Calculated properties

a collision-limit estimate on r2SCAN-D4//PBE0-D3(BJ) run on gas-phase reaction SiH3(OPh) → SiH3 + OPh (remark: not checked against measurements) finished: upper-bound log10 k(p→∞) at 200 °C, with k in s⁻¹ = -20.7, upper-bound log10 k(p→∞) at 300 °C, with k in s⁻¹ = -13.8, upper-bound log10 k(p→∞) at 400 °C, with k in s⁻¹ = -9.0
a collision-limit estimate on CCSD(T)//PBE0-D3(BJ) run on gas-phase reaction Pd(allyl)2 → Pd(allyl) + allyl (remark: not checked against measurements; the program warned about an electronic state) finished: upper-bound log10 k(p→∞) at 200 °C, with k in s⁻¹ = -15.0, upper-bound log10 k(p→∞) at 300 °C, with k in s⁻¹ = -8.8, upper-bound log10 k(p→∞) at 400 °C, with k in s⁻¹ = -4.5
a collision-limit estimate on r2SCAN-D4//PBE0-D3(BJ) run on gas-phase reaction W(CO)5 → W(CO)4 + CO (remark: not checked against measurements) finished: upper-bound log10 k(p→∞) at 200 °C, with k in s⁻¹ = -3.9, upper-bound log10 k(p→∞) at 300 °C, with k in s⁻¹ = 0.0, upper-bound log10 k(p→∞) at 400 °C, with k in s⁻¹ = 2.7
a collision-limit estimate on ωB97M(2)//PBE0-D3(BJ) run on gas-phase reaction ZnH(OtBu) → Zn(OtBu) + H (remark: not checked against measurements) finished: upper-bound log10 k(p→∞) at 200 °C, with k in s⁻¹ = -21.0, upper-bound log10 k(p→∞) at 300 °C, with k in s⁻¹ = -14.5, upper-bound log10 k(p→∞) at 400 °C, with k in s⁻¹ = -9.9
a collision-limit estimate on r2SCAN-D4//PBE0-D3(BJ) run on gas-phase reaction InBr3(NCMe) → InBr3 + MeCN, NCMe: acetonitrile (remark: not checked against measurements) finished: upper-bound log10 k(p→∞) at 200 °C, with k in s⁻¹ = 8.2, upper-bound log10 k(p→∞) at 300 °C, with k in s⁻¹ = 9.7, upper-bound log10 k(p→∞) at 400 °C, with k in s⁻¹ = 10.8
a collision-limit estimate on ωB97M-V//PBE0-D3(BJ) run on the gas-phase reaction ZrCl3(StBu) → ZrCl3 + StBu (remark: not checked against measurements) finished: upper-bound log10 k(p→∞) at 200 °C, with k in s⁻¹ = -19.2, upper-bound log10 k(p→∞) at 300 °C, with k in s⁻¹ = -12.5, upper-bound log10 k(p→∞) at 400 °C, with k in s⁻¹ = -7.8
a collision-limit estimate on r2SCAN-D4//PBE0-D3(BJ) run on gas-phase reaction TiF → Ti + F (remark: not checked against measurements; a ground state's spin is unsure) finished: upper-bound log10 k(p→∞) at 200 °C, with k in s⁻¹ = -54.1, upper-bound log10 k(p→∞) at 300 °C, with k in s⁻¹ = -42.0, upper-bound log10 k(p→∞) at 400 °C, with k in s⁻¹ = -33.5
a collision-limit estimate on r2SCAN-D4//PBE0-D3(BJ) run on gas-phase reaction [BH2(NH2)]2 → 2 BH2(NH2) (remark: not checked against measurements) finished: upper-bound log10 k(p→∞) at 200 °C, with k in s⁻¹ = 11.7, upper-bound log10 k(p→∞) at 300 °C, with k in s⁻¹ = 13.0